First-principles data

Within rev-vdW-DF2, the CH3C adsorbate layer on the N termination of ε-TaN(10-11) (1.12 nm² of surface per periodic cell) (remark: the surface itself rearranges; at best metastable in rev-vdW-DF2; lies above a mixture of thinner and denser layers in rev-vdW-DF2) is found to have a surface work function at 8.9 adsorbates/nm² of 3.21 eV and an adsorbate Bader charge, averaged over the adlayer, at 8.9 adsorbates/nm² of -0.41 e. Within RPBE on rescaled r²SCAN geometries, an isolated [2-1-10] nanowire with a diameter of 1.09 nm, made of WC [#187] (W13C13 per period, 26 atoms in total) (remark: this method missed its lab check on elements' work functions) is found to have a workfunction ϕ of 4.46 eV. Within rev-vdW-DF2, an acac overlayer on the (0001) face of ruthenium (1.59 nm² cell, acac: acetylacetonate) is found to have a surface work function at 4.4 adsorbates/nm² of 3.12 eV and an adsorbate Bader charge, averaged over the adlayer, at 4.4 adsorbates/nm² of -0.67 e. Within rev-vdW-DF2, the OH adlayer on the Si-terminated CoSi2(111) surface (1.12 nm² of surface per periodic cell) (remark: the surface itself rearranges) is found to have a surface work function at 13.5 adsorbates/nm² of 4.57 eV and an adsorbate Bader charge, averaged over the adlayer, at 13.5 adsorbates/nm² of -0.79 e. Within r²SCAN+rVV10, pseudomorphic Au on Zn(0001) (3 monolayers) is found to have an electronic work function (EWF) of 5.34 eV, a minimum interatomic distance between the first monolayer and substrate Zn of 2.77 Å, a first-layer Bader charge per atom of -0.08 e, an abs(μ_spin) per atom (Hirshfeld, top layer) of 0.00 Bohr magnetons and a d-band center (εd) of the topmost layer relative to EF of -4.09 eV. Within rev-vdW-DF2, the CN adlayer on the Si-terminated TiSi(210) surface (b < c < a) (0.97 nm² of surface per periodic cell) (remark: lies above a mixture of thinner and denser layers in rev-vdW-DF2) is found to have a surface work function at 10.3 adsorbates/nm² of 7.99 eV and an adsorbate Bader charge, averaged over the adlayer, at 10.3 adsorbates/nm² of -0.93 e. SiH/Mo(110) (1.12 nm² of surface per periodic cell) was studied in rev-vdW-DF2, where its surface work function at 8.0 adsorbates/nm² equals 4.55 eV, its adsorbate Bader charge, averaged over the adlayer, at 8.0 adsorbates/nm² equals -0.19 e, its surface work function at 10.7 adsorbates/nm² equals 4.34 eV, its adsorbate Bader charge, averaged over the adlayer, at 10.7 adsorbates/nm² equals -0.15 e, its surface work function at 12.5 adsorbates/nm² equals 4.26 eV and its adsorbate Bader charge, averaged over the adlayer, at 12.5 adsorbates/nm² equals -0.14 e. Co on V(110) in pseudomorphic registry (film thickness 1 ML) was studied in r²SCAN+rVV10 (remark: the slab's magnetism may be an artefact), where its electronic work function (EWF) equals 4.21 eV, its minimum interatomic distance between the first monolayer and substrate V equals 2.40 Å, its first-layer Bader charge per atom equals -0.37 e, its abs(μ_spin) per atom (Hirshfeld, top layer) equals 1.67 Bohr magnetons and its d-band center (εd) of the topmost layer relative to EF equals -1.73 eV. Within RPBE//r²SCAN+rVV10, initially unpassivated copper (111) surface with hydrogen adsorbed to an areal density of 6.1 atoms/nm² (simulation cell with a 0.66 nm² cross-section parallel to the surface) (remark: r2SCAN+rVV10 missed its lab check on level shifts) is found to have a vacuum level relative to the Fermi level of 4.67 eV and a work function change relative to the unmodified surface of 0.00 eV. Within rev-vdW-DF2, atomic fluorine adsorbed as a layer on Al-terminated Al3Ta(110) (1.4 nm² of surface per periodic cell) is found to have a surface work function at 8.6 adsorbates/nm² of 5.18 eV and an adsorbate Bader charge, averaged over the adlayer, at 8.6 adsorbates/nm² of -0.96 e. Ag on Hf(0001) in pseudomorphic registry (film thickness 1 ML) was studied in r²SCAN+rVV10 (remark: the slab's magnetism may be an artefact), where its electronic work function (EWF) equals 3.46 eV, its minimum interatomic distance between the first monolayer and substrate Hf equals 2.91 Å, its abs(μ_spin) per atom (Hirshfeld, top layer) equals 0.00 Bohr magnetons and its d-band center (εd) of the topmost layer relative to EF equals -4.82 eV. Within rev-vdW-DF2, an adlayer of atomic Si on Si-terminated HfSi(210) (axes b < c < a) (1.07 nm² of surface per periodic cell) is found to have a surface work function at 18.7 adsorbates/nm² of 4.33 eV and an adsorbate Bader charge, averaged over the adlayer, at 18.7 adsorbates/nm² of -0.14 e.